Simulation summary

Q: What does r2SCAN give for tetragonal KAuSe₂ (No. 127)?
A: The E_f is -0.7 eV/atom.

Task: estimate the r2SCAN result for hexagonal VNi₃Sb₄ (No. 194).
Answer: E_f -0.2 eV/atom